Computed values

Compound	System	Theory	Remark	Result
a-SiO2 (4.1 OH/nm²)	reaction O-H* + CoCp2 → O-Co(C5H5)* + CpH (CoCp2 = bis(cyclopentadienyl)cobalt) at a full inhibitor layer of acetic acid (bound by AcOH + OH* → C2H3O2* + H2O; 3.4 per nm²), less one molecule per cell,, 1.45 nm² periodic slab, gas held at 10 Pa	transition-state theory on rev-vdW-DF2//r²SCAN+rVV10	not checked against measurements; one patch of a glass that a learned potential made; the slab has a lower form; with estimated vibrations	Arrhenius activation energy at 250 °C, relative to the adsorbed state 1.54 eV; log10 of the surface reaction rate constant relative to the adsorbed state, k in s⁻¹, T = 250 °C -3.6; log10 of the reverse rate constant in s⁻¹ at 250 °C 5.0; log10 of the probability of reaction per gas-surface collision at 250 °C -15.4
InGaZnO4 in a low-density amorphous state at 5.53 g/cm³	O atom (bonded to 1 Ga and 2 Zn; 1.88 Å from the defect) at an O vacancy holding two H (charge +2; as one H on metal and a hydroxyl; the missing O was bonded to 4 In; nearest metals In at 2.3 Å, In at 2.3 Å, In at 2.3 Å, In at 2.6 Å and Ga at 3.6 Å)	HSE06 on r²SCAN geometries	such values missed their lab check; a learned potential made the glass; the sign means little, as η is near 1	C_Q (e²qQ/h) of ¹⁷O -3.07 MHz